Simulation summary

When the reaction Si2H6(g) + H* → SiH3* + SiH4(g) (exchange with a surface group; the molecule's Si atom gives one of its own H atoms to the leaving group, and takes the surface's) at a surface Si atom on H-passivated Si(001)-(2×1) with −3.0% biaxial in-plane strain (surface cell area 2.22 nm²) is calculated with RPBE//r2SCAN+rVV10 (remark: not checked against measurements), the adsorption energy before reaction (negative if bound) is 0.43 eV, the reaction energy (from the separated reactants to the separated products) is -0.06 eV, the reaction energy (from the separated reactants to the adsorbed products, before desorption) is 0.03 eV and the desorption energy of the gaseous product is -0.09 eV.
When the reaction O-H* + SiMe3(OMe) → O-SiMe3* + MeOH (first ligand exchange) on low-cristobalite SiO₂(101) with 4.9 single silanol groups per square nanometre (surface cell area 1.63 nm²) is calculated with ωB97M-V//r2SCAN+rVV10 (remark: not checked against measurements), the adsorption energy before reaction (negative if bound) is -0.84 eV, the reaction energy (from the separated reactants to the separated products) is -0.48 eV, the reaction energy (from the separated reactants to the adsorbed products, before desorption) is -1.27 eV and the desorption energy of the gaseous product is 0.79 eV.